Ag5 Cu3 (#38), under uniaxial strain of -0.8% in the [010] direction / DFT-r2SCAN (remark: doubtful) / elastic strain energy: 0.369 meV atom⁻¹
Au1 La1 O2 (#58), ε$_{biax}$ = +0.5% in the (010) plane / DFT-r2SCAN / elastic strain energy: 0.327 meV atom⁻¹ / mean in-plane stress σ$_{∥}$ (positive = tensile): 0.803 GPa
Ge5 Si1 Sn6 (#156), ε$_{biax}$ = -0.8% in the (0001) plane / DFT-PBEsol (remark: doubtful) / elastic strain energy: 1.197 meV atom⁻¹
Co3 Mo1 W2 (#25), (010) biaxial strain, ε$_{∥}$ = +2.4%, ε$_{⊥}$ = 0 / PET-OMat-S (machine-learned potential) / elastic strain energy: 23.11 meV atom⁻¹ / mean in-plane stress σ$_{∥}$ (positive = tensile): 10.94 GPa
Ag1 In9 Ni5 (#157), ε$_{biax}$ = +1% in the (0001) plane / DFT-PBEsol (remark: doubtful) / elastic strain energy: 2.377 meV atom⁻¹
Nb (Im-3m), +1.8% shear strain between [110] and [001] / MS1 (remark: doubtful: the k-mesh, or the interpolation on it, may be too coarse) / elastic strain energy: 0.439 meV atom⁻¹ / tangential stress: 0.354 GPa
Au4 Ti1 (#62), ε$_{biax}$ = -0.75% in the (001) plane / MACE-MPA-0 (machine-learned potential) / elastic strain energy: 1.266 meV atom⁻¹ / mean in-plane stress σ$_{∥}$ (positive = tensile): -1.544 GPa
ordered In$_{0.2}$Al$_{0.8}$P$_{0.8}$Sb$_{0.2}$ (#160), ε$_{biax}$ = +3% in the (0001) plane / PET-OMAD-S (machine-learned potential) / elastic strain energy: 17.75 meV atom⁻¹ / mean in-plane stress σ$_{∥}$ (positive = tensile): 3.935 GPa